DFT (PBEsol) gives Rh substituting for Pt (site 3 of 3) in a sheet of VPt3S2Se6 (16.7% Rh) a computed gap between the highest occupied and lowest unoccupied levels of 0.000 eV.